Calculated properties

| crystal | system | theory | remark | length of the new N-H bond in the product [Å] |
|---|---|---|---|---|
| TiN(111), with a full layer of NH in the places of the next N | etch step *NH + HF(g) → F (on 1 Ti) + *NH-H (HF splitting its H-F bond), 0.93 nm² surface cell | r2SCAN+rVV10 | a surface atom is also pulled from its site | 1.02 |